- Mn₄NiCu₄ in I4/mmm: r²SCAN E_f 0.0 eV atom⁻¹